When a substitutional rhodium impurity at the gallium site ($\mathrm{Rh_{Ga}}$) in GaSb (1 of 16 replaced) is calculated with r²SCAN, the unit-cell parameter a is 6.120 Å, the doped-site bond distance d$_{avg}$, averaged over the 4 nearest neighbours is 2.563 Å and the relative variation of the volume per atom is -0.567 %.

When a substitutional tin impurity at the phosphorus site ($\mathrm{Sn_{P}}$) in monoclinic PS$_{3}$Sr in P2$_{1}$/c (25% Sn-doped) is calculated with HSE, the unit-cell parameter a is 6.915 Å, the lattice parameter b is 7.767 Å, the unit-cell edge length c is 11.54 Å, the doped-site bond distance d$_{avg}$, averaged over the 4 nearest neighbours is 2.425 Å and the relative variation of the volume per atom is 4.279 %.

When Sn substituting for Cd in MgCdZn2O4 in R3m (1 in 4) is calculated with r²SCAN, the unit-cell parameter a is 3.280 Å, the unit-cell edge length c is 33.34 Å, the doped-site bond distance d$_{avg}$, averaged over the 4 nearest neighbours is 2.183 Å and the relative variation of the volume per atom is 0.558 %.

We ran r²SCAN on a substitutional hafnium impurity at the tantalum site ($\mathrm{Hf_{Ta}}$) (site 2 of 3) in monoclinic NbTa$_{2}$W$_{3}$ in C2/m (1 of 12 replaced) and found that its unit-cell parameter a is 4.569 Å, its lattice parameter b is 13.71 Å, its unit-cell edge length c is 6.461 Å, its doped-site bond distance d$_{avg}$, averaged over the 8 nearest neighbours is 2.831 Å and its relative variation of the volume per atom is 0.468 %.

We ran r²SCAN on In3Ga5As8 in Pm and found that its unit-cell parameter a is 7.165 Å, its lattice parameter b is 4.118 Å and its unit-cell edge length c is 13.67 Å.

We ran r²SCAN on Nb substituting for Te in PdTe2O5 in C2/c (1 in 8) and found that its unit-cell parameter a is 12.05 Å, its lattice parameter b is 5.559 Å, its unit-cell edge length c is 7.433 Å, its doped-site bond distance d$_{avg}$, averaged over the 3 nearest neighbours is 1.921 Å and its relative variation of the volume per atom is -3.909 %.

When Zn substituting for Ga in V6PtGa in Pm-3 (1 in 4) is calculated with r²SCAN, the unit-cell parameter a is 4.766 Å, the doped-site bond distance d$_{avg}$, averaged over the 12 nearest neighbours is 2.673 Å and the relative variation of the volume per atom is -0.144 %.

When S substituting for P (next to 6 Nb) in Ta3Nb5As3P5 in P1 (1 in 10) is calculated with r²SCAN, the unit-cell parameter a is 3.379 Å, the lattice parameter b is 6.242 Å, the unit-cell edge length c is 13.26 Å, the doped-site bond distance d$_{avg}$, averaged over the 6 nearest neighbours is 2.543 Å and the relative variation of the volume per atom is -0.166 %.

We ran r²SCAN on a substitutional antimony impurity at the bismuth site ($\mathrm{Sb_{Bi}}$) in tetragonal BiGaPt$_{5}$ in P4/mmm (1 of 4 replaced) and found that its unit-cell parameter a is 3.970 Å, its unit-cell edge length c is 7.675 Å, its doped-site bond distance d$_{avg}$, averaged over the 8 nearest neighbours is 2.741 Å and its relative variation of the volume per atom is -1.019 %.

When In2Al2P3Sb in Cm is calculated with r²SCAN, the unit-cell parameter a is 7.127 Å, the lattice parameter b is 4.116 Å, the unit-cell edge length c is 13.85 Å, the mass density is 4.133 g/cc, the mean nearest-neighbour (NN) spacing is 2.482 Å and the average distance from Sb to its 4 nearest neighbors is 2.688 Å.

When a substitutional iridium impurity at the cobalt site ($\mathrm{Ir_{Co}}$) (next to 12 Co) in cubic Co$_{7}$Ni in Fm$\bar{3}$m (3.57% Ir-doped) is calculated with r²SCAN, the unit-cell parameter a is 7.044 Å, the doped-site bond distance d$_{avg}$, averaged over the 12 nearest neighbours is 2.540 Å and the relative variation of the volume per atom is 1.570 %.

We ran r²SCAN on tetragonal AgAuPdY in I$\bar{4}$m2 and found that its unit-cell parameter a is 4.234 Å and its unit-cell edge length c is 8.397 Å.